RPBE run on C on a Si site at the Si-terminated NiSi2(111)/O-terminated α-quartz SiO2(0001) coincidence interface, one solute per 0.88 nm² of interface, lattice-matched at 7:4 surface cells with a 19.1° twist, mismatch strain of 2.4% and 2.4% taken up by SiO2 (remark: not checked against measurements; an idealized interface, with no sites tried inside the SiO2; the partner has distorted) finished: segregation energy from its most stable form, off the lattice sites beside an empty Si site, in bulk NiSi2 (negative if bound) (most stable site) = -2.04 eV